According to r2SCAN+rVV10, TlAgCeCl6 in P-31c has a 6s-projected electron count per Tl site in the occupied bands of 1.9, a thallium 6s band centre (filled states only, valence band top at zero) of -3.23 eV, a 6p-projected electron count per Tl site in the occupied bands of 0.7, a 4d-projected electron count per Ag site in the occupied bands of 9.9, a silver 4d band centre (filled states only, valence band top at zero) of -1.83 eV and a 5d-projected electron count per Ce site in the occupied bands of 1.9.
At the r2SCAN level, orthorhombic Cr3Rh2Ir3 in Immm, no. 71 shows a 3d-projected electron count per Cr site in the occupied bands of 4.9, an E_F-referenced center of mass of the occupied Cr 3d partial DOS of -2.17 eV, a 4d-projected electron count per Rh site in the occupied bands of 8.2, an E_F-referenced center of mass of the occupied Rh 4d partial DOS of -3.13 eV, a 5d-projected electron count per Ir site in the occupied bands of 7.9 and an E_F-referenced center of mass of the occupied Ir 5d partial DOS of -3.38 eV.
According to r2SCAN+rVV10, monoclinic NaCePu2Se4 in P2/m, no. 10 has a 5d-projected electron count per Ce site in the occupied bands of 1.9, a 4f-projected electron count per Ce site in the occupied bands of 1.2, an E_F-referenced center of mass of the occupied Ce 4f partial DOS of -0.69 eV, a 6d-projected electron count per Pu site in the occupied bands of 2.0, a 5f-projected electron count per Pu site in the occupied bands of 5.5 and an E_F-referenced center of mass of the occupied Pu 5f partial DOS of -0.86 eV.
At the r2SCAN+U level, cubic K4AgNp3O12 in Im-3m, no. 229 shows a 3p-projected electron count per K site in the occupied bands of 6.0, an E_F-referenced center of mass of the occupied K 3p partial DOS of -12.29 eV, a 4d-projected electron count per Ag site in the occupied bands of 9.5, an E_F-referenced center of mass of the occupied Ag 4d partial DOS of -2.62 eV, a 6d-projected electron count per Np site in the occupied bands of 1.7 and an E_F-referenced center of mass of the occupied Np 6d partial DOS of -3.66 eV.
At the r2SCAN level, orthorhombic Ag5Au in Cmmm, no. 65 shows a 4d-projected electron count per Ag site in the occupied bands of 9.9, an E_F-referenced center of mass of the occupied Ag 4d partial DOS of -4.73 eV, a 5d-projected electron count per Au site in the occupied bands of 9.8 and an E_F-referenced center of mass of the occupied Au 5d partial DOS of -4.32 eV.
According to r2SCAN, monoclinic AgZrVO5 in C2/c, no. 15 has a 2p-projected electron count per O site in the occupied bands of 4.9 and an oxygen 2p band centre (filled states only, valence band top at zero) of -3.13 eV.
At the r2SCAN+rVV10 level, C14H14BrNO in P-1 shows a 2p-projected electron count per N site in the occupied bands of 2.8, a nitrogen 2p band centre (filled states only, valence band top at zero) of -7.18 eV, a 4p-projected electron count per Br site in the occupied bands of 5.7 and a bromine 4p band centre (filled states only, valence band top at zero) of -0.59 eV.
At the r2SCAN level, Dy2Pt7In16 in Cmmm shows a 5d-projected electron count per Dy site in the occupied bands of 2.1, an E_F-referenced center of mass of the occupied Dy 5d partial DOS of -2.58 eV, a 5d-projected electron count per Pt site in the occupied bands of 9.0, an E_F-referenced center of mass of the occupied Pt 5d partial DOS of -3.56 eV, a 5s-projected electron count per In site in the occupied bands of 1.1 and an E_F-referenced center of mass of the occupied In 5s partial DOS of -5.98 eV.